{"compound": "amorphous InGaZnO4 (cooled at 270 K/ps)", "system": "O atom (bonded to 2 In and 2 Zn at 2.05 to 2.13 Å), defect-free, quenched sample 5", "method": "DFT (r2SCAN)", "remark": "such values missed their lab check; a learned potential made the glass", "¹⁷O NMR quadrupolar coupling parameter C_Q [MHz]": 2.66, "asymmetry η_Q of the quadrupole coupling tensor": 0.63}